We ran DFT-r2SCAN on cleavage through a sheet of Ga on Si sites in the (111) plane of CoSi2 [Fm-3m] (fluorite-type structure, 2.05 Ga per nm² or 1 per 4 primitive cells of the plane, neutral cell, cut between atomic planes 1.53 Å apart, with Si outermost on both sides) (remark: not checked against measurements) and found that its change in the work of rigid separation from the pure host value, per gallium atom is -0.41 eV, its maximum traction under rigid separation is 28.8 GPa and its relative change in peak traction with respect to the pure crystal is -6.3 %.